formula & space group & functional & result \\
\hline
RbEu2I5 & P21/c, monoclinic & DFT-HSE06 & calculated direct band gap 3.53 eV; calculated band-gap energy (incl. SOC) 3.21 eV \\
Ca3Be6(B3O10)(BO3)2F & P63/m, hexagonal & DFT-HSE06 & calculated direct band gap 7.73 eV; calculated band-gap energy (incl. SOC) 7.73 eV \\
CaPuGe2O7 & C2, monoclinic & DFT-HSE06 & calculated direct band gap 3.46 eV \\
Ba4OS3 & Pmm2 & DFT-HSE06 & calculated direct band gap 3.09 eV; calculated band-gap energy (incl. SOC) 3.08 eV \\